Calculations on CaH₄S₂Br₂ in #12 with HSE06 yield an avg. NN distance at the S site (2 neighbors) of 1.345 angstrom.
Calculations on TaNS in #12 with HSE06 yield an avg. NN distance at the S site (2 neighbors) of 2.530 angstrom.
With r2SCAN, we obtain for Ta₂S₅ in #12 an avg. NN distance at the S site (2 neighbors) of 2.358 angstrom.